compound & space group & functional & result \\
\hline
Sr2GaAl7 & P-4m2 & DFT-r2SCAN & mean atoms-in-molecules (AIM) charge on Sr 1.34 e; mean atoms-in-molecules (AIM) charge on Ga -1.14 e; mean atoms-in-molecules (AIM) charge on Al -0.22 e \\
Na3OsN3 & Cmcm & DFT-r2SCAN & mean atoms-in-molecules (AIM) charge on Na 0.86 e; mean atoms-in-molecules (AIM) charge on Os 1.24 e; mean atoms-in-molecules (AIM) charge on N -1.27 e \\
Sc3RuPd2Ge3 & Amm2 & DFT-r2SCAN & mean atoms-in-molecules (AIM) charge on Sc 1.60 e; mean atoms-in-molecules (AIM) charge on Ru -0.77 e; mean atoms-in-molecules (AIM) charge on Pd -0.82 e; mean atoms-in-molecules (AIM) charge on Ge -0.79 e \\
CuCoTeO6 & Pc & r2SCAN+U & mean atoms-in-molecules (AIM) charge on Cu 1.54 e; mean atoms-in-molecules (AIM) charge on Co 1.65 e; mean atoms-in-molecules (AIM) charge on Te 3.44 e; mean atoms-in-molecules (AIM) charge on O -1.10 e \\
HfPt2Zn & Fm-3m & DFT-r2SCAN & mean atoms-in-molecules (AIM) charge on Hf 1.94 e; mean atoms-in-molecules (AIM) charge on Pt -1.22 e; mean atoms-in-molecules (AIM) charge on Zn 0.50 e \\
CuIBr & P21/c & r2SCAN+U+rVV10 & mean atoms-in-molecules (AIM) charge on Cu 0.54 e; mean atoms-in-molecules (AIM) charge on I -0.07 e; mean atoms-in-molecules (AIM) charge on Br -0.46 e \\
Y6Pt2AsSe3 & C2/m & DFT-r2SCAN & mean atoms-in-molecules (AIM) charge on Y 1.80 e; mean atoms-in-molecules (AIM) charge on Pt -2.23 e; mean atoms-in-molecules (AIM) charge on As -1.88 e; mean atoms-in-molecules (AIM) charge on Se -1.49 e \\
HfRuZn11 & C2/m & DFT-r2SCAN & mean atoms-in-molecules (AIM) charge on Hf 1.53 e; mean atoms-in-molecules (AIM) charge on Ru -0.88 e; mean atoms-in-molecules (AIM) charge on Zn -0.06 e \\
AcScNpO6 & P-31c & r2SCAN+U & mean atoms-in-molecules (AIM) charge on Sc 2.09 e; mean atoms-in-molecules (AIM) charge on Ac 2.41 e; mean atoms-in-molecules (AIM) charge on Np 2.81 e; mean atoms-in-molecules (AIM) charge on O -1.22 e \\
Pd3CrO6 & Cmmm & DFT-r2SCAN & mean atoms-in-molecules (AIM) charge on Pd 1.23 e; mean atoms-in-molecules (AIM) charge on Cr 1.86 e; mean atoms-in-molecules (AIM) charge on O -0.93 e \\
TbCoSi & P4/nmm & DFT-r2SCAN & mean atoms-in-molecules (AIM) charge on Tb 1.41 e; mean atoms-in-molecules (AIM) charge on Co -0.58 e; mean atoms-in-molecules (AIM) charge on Si -0.83 e \\
TaNb2Ga & P4/mmm & DFT-r2SCAN & mean atoms-in-molecules (AIM) charge on Ta 0.01 e; mean atoms-in-molecules (AIM) charge on Nb 0.39 e; mean atoms-in-molecules (AIM) charge on Ga -0.80 e \\
La4N2Se3 & C2/m & r2SCAN+rVV10 & mean atoms-in-molecules (AIM) charge on La 1.83 e; mean atoms-in-molecules (AIM) charge on N -1.67 e; mean atoms-in-molecules (AIM) charge on Se -1.33 e \\
PaCuGe & P-6m2 & DFT-r2SCAN & mean atoms-in-molecules (AIM) charge on Pa 1.60 e; mean atoms-in-molecules (AIM) charge on Cu -0.67 e; mean atoms-in-molecules (AIM) charge on Ge -0.92 e \\
Tl2CeNp2Se6 & C2/m & r2SCAN+rVV10 & mean atoms-in-molecules (AIM) charge on Tl 0.58 e; mean atoms-in-molecules (AIM) charge on Ce 1.83 e; mean atoms-in-molecules (AIM) charge on Np 1.82 e; mean atoms-in-molecules (AIM) charge on Se -1.10 e \\
Tb2CoGa8 & P4/mmm & DFT-r2SCAN & mean atoms-in-molecules (AIM) charge on Tb 1.33 e; mean atoms-in-molecules (AIM) charge on Co -0.56 e; mean atoms-in-molecules (AIM) charge on Ga -0.26 e \\
RbK2GdNb2O8 & P-3m1 & DFT-r2SCAN & mean atoms-in-molecules (AIM) charge on Rb 0.88 e; mean atoms-in-molecules (AIM) charge on K 0.85 e; mean atoms-in-molecules (AIM) charge on Gd 2.22 e; mean atoms-in-molecules (AIM) charge on Nb 2.65 e; mean atoms-in-molecules (AIM) charge on O -1.26 e \\
Nb3V3B4 & Amm2 & DFT-r2SCAN & mean atoms-in-molecules (AIM) charge on Nb 1.00 e; mean atoms-in-molecules (AIM) charge on V 0.79 e; mean atoms-in-molecules (AIM) charge on B -1.35 e \\
zinc-blende MgSe & F-43m & r2SCAN+rVV10 & mean atoms-in-molecules (AIM) charge on Mg 1.65 e; mean atoms-in-molecules (AIM) charge on Se -1.65 e \\
Li3Mg2ReO6 & C2/m & DFT-r2SCAN & mean atoms-in-molecules (AIM) charge on Li 0.91 e; mean atoms-in-molecules (AIM) charge on Mg 1.75 e; mean atoms-in-molecules (AIM) charge on Re 2.47 e; mean atoms-in-molecules (AIM) charge on O -1.45 e \\
LaMgNi10 & Pmmm & DFT-r2SCAN & mean atoms-in-molecules (AIM) charge on La 1.45 e; mean atoms-in-molecules (AIM) charge on Mg 1.63 e; mean atoms-in-molecules (AIM) charge on Ni -0.31 e \\
FeIn2SnO6 & P1 & r2SCAN+U & mean atoms-in-molecules (AIM) charge on Fe 1.48 e; mean atoms-in-molecules (AIM) charge on In 1.96 e; mean atoms-in-molecules (AIM) charge on Sn 2.52 e; mean atoms-in-molecules (AIM) charge on O -1.32 e \\
Ca4N4Se & Pnma & DFT-r2SCAN & mean atoms-in-molecules (AIM) charge on Ca 1.43 e; mean atoms-in-molecules (AIM) charge on N -1.05 e; mean atoms-in-molecules (AIM) charge on Se -1.53 e \\
CsZr2(AsO4)3 & R-3c & DFT-r2SCAN & mean atoms-in-molecules (AIM) charge on Cs 0.91 e; mean atoms-in-molecules (AIM) charge on Zr 2.80 e; mean atoms-in-molecules (AIM) charge on As 2.92 e; mean atoms-in-molecules (AIM) charge on O -1.27 e \\
CaAuGa4 & Cmcm & DFT-r2SCAN & mean atoms-in-molecules (AIM) charge on Ca 1.37 e; mean atoms-in-molecules (AIM) charge on Au -1.28 e; mean atoms-in-molecules (AIM) charge on Ga -0.02 e \\
Ba2MnSe3 & Cmcm & r2SCAN+rVV10 & mean atoms-in-molecules (AIM) charge on Ba 1.45 e; mean atoms-in-molecules (AIM) charge on Mn 0.99 e; mean atoms-in-molecules (AIM) charge on Se -1.30 e \\
Y2Ni4InSn3 & P-4m2 & DFT-r2SCAN & mean atoms-in-molecules (AIM) charge on Y 1.74 e; mean atoms-in-molecules (AIM) charge on Ni -0.68 e; mean atoms-in-molecules (AIM) charge on In 0.02 e; mean atoms-in-molecules (AIM) charge on Sn -0.26 e \\
Sc4PSe3 & I4/mmm & DFT-r2SCAN & mean atoms-in-molecules (AIM) charge on Sc 1.62 e; mean atoms-in-molecules (AIM) charge on P -1.98 e; mean atoms-in-molecules (AIM) charge on Se -1.50 e \\
C14H16CdN10O8 & P-1 & r2SCAN+rVV10 & mean atoms-in-molecules (AIM) charge on Cd 1.35 e; mean atoms-in-molecules (AIM) charge on C 0.56 e; mean atoms-in-molecules (AIM) charge on O -1.26 e; mean atoms-in-molecules (AIM) charge on N -0.62 e; mean atoms-in-molecules (AIM) charge on H 0.45 e \\
VCoNi6 & Amm2 & DFT-r2SCAN & mean atoms-in-molecules (AIM) charge on V 1.13 e; mean atoms-in-molecules (AIM) charge on Co -0.02 e; mean atoms-in-molecules (AIM) charge on Ni -0.19 e \\
BaAg4Sn6 & P-6m2 & DFT-r2SCAN & mean atoms-in-molecules (AIM) charge on Ba 1.28 e; mean atoms-in-molecules (AIM) charge on Ag -0.38 e; mean atoms-in-molecules (AIM) charge on Sn 0.04 e \\
ZrSeS2 & P21/m & r2SCAN+rVV10 & mean atoms-in-molecules (AIM) charge on Zr 2.04 e; mean atoms-in-molecules (AIM) charge on Se -1.03 e; mean atoms-in-molecules (AIM) charge on S -0.51 e \\